Calculations on CaMgAsCl (Pmm2) with DFT-PBEsol (remark: without LO-TO splitting) yield an ω$_{max}$(Γ) of 333 1/cm.